PBE+D4 run on InSe, two-dimensional crystal, bilayer, 180° twist, Se on top of Se finished: computed band gap = 1.20 eV
DFT (LDA) run on VSnSe2S2 in P2/m, superlattice, 2/2 stacking finished: computed band gap = 0.00 eV
PBEsol+D3 run on BiSbSeTe2, two-dimensional crystal finished: computed band gap = 0.67 eV
PBEsol0 run on In3GaAl2Sb6 in P-4m2 finished: computed band gap = 1.63 eV